First-principles data

crystal & symmetry & system & functional & remark & substitution energy [eV] \\
\hline
TiZr$_{3}$N & #166 & substitutional Se on the N site ($\mathrm{Se_{N}}$), 1 in 7 & DFT (LDA) & doubtful: it includes the strain energy of another functional's geometry & 4.05 \\